First-principles data

TaMo5Pt10 (#71) | r2SCAN+rVV10+SOC (remark: doubtful: it includes the strain energy of another functional's geometry) | energy of mixing from Mo3Pt5 and Ta3Pt5 in the Cmmm structure 27.03 meV/atom
Ta2MoPt5 (#65) | r2SCAN+rVV10+SOC (remark: doubtful: it includes the strain energy of another functional's geometry) | energy of mixing from Mo3Pt5 and Ta3Pt5 in the Cmmm structure -117.4 meV/atom